Simulation summary

crystal; system; theory; remark; result
(101) surface of α-cristobalite SiO2 with 4.9 Q³ silanols per nm²; "reaction O-Mg(C5H5)* + H2 → O-MgH* + CpH (co-reactant's ligand exchange; following O-H* + MgCp2 → O-Mg(C5H5)* + CpH; the grafted Mg is bonded to one O and one OH of the surface), periodic cell with a 1.63 nm² cross section"; transition-state theory on HSE06-D3(BJ)//r2SCAN+rVV10 with a ωB97M-V cluster correction; r2SCAN+rVV10 missed its lab check on barriers; "log10 reaction rate (s⁻¹ per free site, from the gas, 1 Torr, 100 °C) -13.4; log10 reaction rate (s⁻¹ per free site, from the gas, 1 Torr, 200 °C) -9.8; log10 reaction rate (s⁻¹ per free site, from the gas, 1 Torr, 300 °C) -7.5; log10 reaction rate (s⁻¹ per free site, from the gas, 1 Torr, 400 °C) -5.8"
hydrogen-terminated germanium (110) with one Ge-H bond per top-layer atom; etch step (*Ge)(*GeH)2Ge(CH3) + HF(g) → (*Ge)(*GeH)GeF(CH3) + *GeH2 (HF breaking the Ge-Ge chain bond), periodic slab with a lateral area of 1.36 nm²; transition-state theory on HSE06-D3(BJ)//r2SCAN+rVV10 with a ωB97M-V cluster correction; r2SCAN+rVV10 missed its lab check on barriers; "log10 reaction rate (s⁻¹ per free site, from gas, 1 Torr, 25 °C) -32.8; log10 reaction rate (s⁻¹ per free site, from gas, 1 Torr, 250 °C) -17.4; log10 reaction rate (s⁻¹ per free site, from gas, 1 Torr, 600 °C) -9.1; log base 10 of the per-second reaction rate constant of the adsorbed species at 25 °C -25.9"
hydrogen-terminated silicon (110) with one Si-H bond per top-layer atom; etch step (*Si)(*SiH)2SiI + HI(g) → (*SiH)2SiI2 + *SiH (HI breaking the Si-Si back bond), periodic slab with a lateral area of 1.25 nm²; transition-state theory on r2SCAN+rVV10; this method missed its lab check on barriers; "log10 reaction rate (s⁻¹ per free site, from gas, 1 Torr, 25 °C) -35.7; log10 reaction rate (s⁻¹ per free site, from gas, 1 Torr, 250 °C) -19.0; log10 reaction rate (s⁻¹ per free site, from gas, 1 Torr, 600 °C) -10.0; log base 10 of the per-second reaction rate constant of the adsorbed species at 25 °C -29.0; log base 10 of the per-second reaction rate constant of the adsorbed species at 250 °C -11.2"